DFT results

Task: estimate the DD-PBE0 on HSE06 geometries result for a Mn_Si center in elemental silicon (charge +1, spin 1, about Td symmetry, nucleus: Si with 3 Si at 2.35 Å and 1 Mn at 2.49 Å, 2.49 Å from the atom with the most spin, mean of 4 alike) (remark: may be spin-contaminated; the isotropic part lacks core polarization).
Answer: isotropic hyperfine constant a(²⁹Si) 44.9 MHz and anisotropic ²⁹Si hyperfine constant b (A∥ = a + 2b) 11.5 MHz